Simulation summary

Measurements on MnO2 (P42/mnm) find a bulk modulus of 260 GPa (pyrolusite, isothermal). At the r2SCAN+U level, pyrolusite (MnO₂) shows a bulk modulus B of 250 GPa.
At the DFT-r2SCAN level, TlSbO₂ [#9] shows a crystal density of 7.09 g/cc, a ΔE vs. competing phases of 104 meV atom⁻¹ and an E_coh per atom of 3.67 eV per atom.
At the optB86b-vdW level, zavaritskite (BiOF) shows a magnetization M of 0.00 μB per atom.
According to r2SCAN+rVV10, Cs₃Bi₂Cl₉ [#160] has a formation energy from the elements of -1.79 eV per atom.
According to DFT-r2SCAN, BaPdAs [P63/mmc] has a magnetization M of 0.00 μB per atom.
According to DFT-PBEsol, CsCl-type RuSi [#221] has a magnetization M of 0.00 μB per atom.
At the DFT-r2SCAN level, CaLa2PtGe2 [P21/m] shows a formation energy from the elements of -0.99 eV per atom.
According to our DFT code (PBEsol), Cu: the Cu(111) surface with 2 C and 3 O added, structure 8e3914 has a total energy change from the initial state of -0.90 eV.
According to r2SCAN+rVV10, LaSnI [#166] has an energy of exfoliation of 11.8 meV Å⁻².
According to CCSD(T) embedded in MP2, CH₃NH₂ at a Si dimer site on +1%-strained Si(100) has a binding energy for molecular adsorption of 1.43 eV, a H-transfer activation energy E_a of 0.764 eV, a dissociative adsorption energy (positive if bound) of 2.61 eV and a stabilization of the dissociated state relative to the intact adsorbate of 1.18 eV.
According to r2SCAN with spin-orbit coupling, SrZnOS [#186] has a VBM spin splitting (r2SCAN) of 2 meV, an α_R (VBM, r2SCAN) of 0.09 eV Å, a r2SCAN share of the spin texture along one axis near the VBM of 50 %, an overall weight of one spin axis in the VB-edge spin texture with the r2SCAN meta-GGA of 49 % and a CBM spin splitting (r2SCAN) of 0.000 meV.
According to VASP (PBEsol with hybrid band edges), antimony-doped ZnTe with a dopant concentration of 10^17.4 cm⁻³, grown at 920 °C and anion share 0.65 (remark: in holes, at the solubility limit) has a log10 doping limit (cm⁻³) of 17.37.